Calculated properties

vdW-DF-cx predicts that CaZnPN (space group P4/nmm) has a density of states within about 0.2 eV of the Fermi level of 0.179 states/eV per atom.
rSCAN gives Zr2CN (space group P6_3/mmc) a density of states within about 0.2 eV of the Fermi level of 0.343 states/eV per atom.
DFT (PBEsol) predicts that AuCdCuZn (space group F-43m) has a density of states within about 0.2 eV of the Fermi level of 0.247 states/eV per atom, a mean Fermi velocity of 13.72 10⁵ m/s, a shear modulus (Hill average) of 20.92 GPa, a Young's modulus (Hill average) of 59.49 GPa, an elastic constant C11 of 128.0 GPa and an elastic constant C12 of 126.8 GPa.
LAK gives ZrMoGe4 (space group Cmmm) (on the lattice of WMoGe4) a density of states within about 0.2 eV of the Fermi level of 0.326 states/eV per atom.